DFT results

| Compound | Symmetry | Case | Functional | Energy of formation [eV] |
|---|---|---|---|---|
| AuPd₁₄Sc | P4/mmm, #123 | neutral palladium vacancy (V_Pd) (site 2 of 5), 32-atom cell, μi = μi(pure element) | r²SCAN | 0.96 |